DFT results

Calculations on an O_{C}-V_{C} pair in 4H-SiC (4H polytype, charge +1, spin 1/2, on the hexagonal site of C and the quasi-cubic site of C, about Cs symmetry, nucleus: C with 4 Si at 1.86 to 1.90 Å, 1.89 Å from the atom with the most spin, mean of 2 alike) with HSE06 yield a carbon-13 contact hyperfine coupling of 6.80 MHz, a dipolar part of the ¹³C hyperfine interaction, (A∥ − A_iso)/2 of 1.93 MHz, a Voronoi spin population of the atom of 0.018 electrons, a s-orbital spin population in the atom's PAW sphere of 0.001 electrons and a p-projected spin magnetization within the atom's PAW sphere of 0.008 electrons. With PBEsol on HSE06 geometries, we obtain for C_{i} in diamond (C) (charge +1, spin 1/2, about D2 symmetry, nucleus: C with 4 C at 1.52 to 1.55 Å, 2.45 Å from the atom with the most spin, mean of 4 alike) a carbon-13 contact hyperfine coupling of 5.83 MHz, a dipolar part of the ¹³C hyperfine interaction, (A∥ − A_iso)/2 of 0.72 MHz and a Voronoi spin population of the atom of 0.002 electrons.